DFT results

compound & space group & method & result \\
\hline
Mn2CaSrO6 & I-42m, No. 121 & DFT-r2SCAN & Néel temperature 107 K; T_MFA 178 K; paramagnetic Curie temperature θ_p -279 K; spin-wave bandwidth 33 meV; largest spin-wave velocity 11 km/s; minimum magnon velocity v_min 9.3 km/s \\
MnCa2S3 & Pnma, No. 62 & DFT-r2SCAN & Néel temperature 47 K \\
CoTiSi & P-62m, No. 189 & DFT-r2SCAN & Néel temperature 199 K; T_MFA 369 K; spin-wave bandwidth 494 meV; largest spin-wave velocity 59 km/s \\
NiCeLi2O4 & I-4m2, No. 119 & DFT-r2SCAN & Néel temperature 171 K \\